Calculated properties

- Nb2CuLiSe6 (R3): MACE-MPA-0 (machine-learned potential) ω_max(Γ) of the simulation cell 342.8 cm-1, E_mix (ref. CuNbSe3 and LiNbSe3, both R-3) 4.093 meV per atom
- Al3PdZr2 (R-3m), Y replacing Zr (Y(Zr)), 1 out of 8: optPBE-vdW substitution energy 0.16 eV
- Cu3Ag5 (R-3m), Pd replacing Ag (Pd(Ag)) (site 2 of 3), 1 out of 20: r2SCAN+SOC DOS within ~0.4 eV of EF 0.267 states/eV per atom
- tantalum pentoxide (Cmmm), neutral interstitial Ti atom (Ti(i)), 28-atom host supercell: HSE06 calculated largest eigenvalue gap in the neighborhood of the Fermi level 2.707 eV, calculated energy separation between the highest filled and lowest empty states 1.244 eV; vs experimental value: undoped Ta2O5 (phase not stated): band gap 4.0 eV